Calculated properties

DFT (r2SCAN) predicts that an In atom (neighbours O at 2.03, 2.08, 2.09, 2.25 and 2.49 Å; nearest metal Ga at 3.23 Å; 4.23 Å from the defect) at an O vacancy (charge +1; the missing O was bonded to 1 In, 2 Ga and 1 Zn; nearest metals Ga at 1.8 Å, Zn at 2.1 Å, In at 2.3 Å, Ga at 2.3 Å and Ga at 3.4 Å) in InGaZnO4 in the amorphous state (remark: a learned potential made the glass; it may ionize in a larger cell; this form is never the stable one in HSE06) has a s-orbital spin population in the atom's PAW sphere of 0.009 electrons, a p-projected spin density integrated over the atomic PAW sphere of 0.004 electrons and a d-orbital spin population in the atom's PAW sphere of 0.000 electrons.